DFT results

When BaPr2Ti3O10 in Cmcm is calculated with r2SCAN, the average Bader volume per Ba atom is 25.0 Å³, the average Bader volume per Pr atom is 16.2 Å³, the average Bader volume per Ti atom is 6.9 Å³ and the average Bader volume per O atom is 13.3 Å³.